Calculated properties

r2SCAN molecular dynamics run on clean monoclinic WO₃(001) surface, recoil ejection of WO from the surface, kick along the outward normal to the group WO as a whole, which has 5 W-O bonds to the surface and whose W lies 1.65 Å below the highest atom, 1.08 nm² cell at 0 K, one trajectory after a recoil of 13.67 eV, the departing fragment being the kicked atoms with any ligands that hung on them, less any that have broken away (remark: may be off, as the trajectory didn't conserve energy well) finished: normal kinetic energy of the departing fragment at 15.33 fs = 11.57 eV, normal kinetic energy of the departing fragment at 31.24 fs = 7.73 eV, normal kinetic energy of the departing fragment at 52.18 fs = 4.27 eV, normal kinetic energy of the departing fragment at 80.25 fs = 3.57 eV, normal kinetic energy of the departing fragment at 107.25 fs = 3.45 eV, normal kinetic energy of the departing fragment at 137.25 fs = 1.86 eV
r2SCAN meta-GGA run on amorphous In-Zn-O with In:Zn = 1:3, O atom (bonded to 3 Zn; 2.94 Å from the defect) at interstitial H (charge +1; as a hydroxyl; nearest metals Zn at 2.3 Å, Zn at 2.4 Å, In at 2.7 Å, Zn at 2.9 Å and Zn at 3.2 Å) (remark: such values missed their lab check; a learned potential made the glass; includes a lasting rearrangement of the glass) finished: electric quadrupole coupling constant C_Q of the O-17 nucleus = -4.00 MHz, electric-field-gradient (EFG) asymmetry η = 0.71